First-principles data

PBEsol run on BaSrZr₂O₆ (Amm2), +3% shear strain between [010] and [001] finished: calculated smallest direct gap = 3.593 eV
GW (G₀W₀@LDA) run on LiCuO (Cmcm) finished: calculated smallest direct gap = 2.227 eV
HSE06@PBE run on Sn₂GeSiO₈ (C2) finished: calculated smallest direct gap = 4.365 eV
HSE06@PBE run on GaAl3As4 (P-4m2) finished: calculated smallest direct gap = 1.991 eV; vs expt.: Ga0.25Al0.75As (alloy, F-43m): smallest direct gap 2.42 eV (300 K, Schottky barrier photoresponse)